Q: What does HSE06 give for a Cu-site vacancy (VCu) in tetragonal barium copper sulfur fluoride [P4/nmm, No. 129]?
A: The ε(0/-1) − Ev is 0.12 eV and the Ec − ε(0/-1) is 2.64 eV.

Q: What does HSE06 give for a N interstitial (Nᵢ) in monoclinic calcium thiocyanate [C2/c, No. 15]?
A: The ε(-2/-3) − Ev is 3.84 eV and the Ec − ε(-2/-3) is 0.76 eV.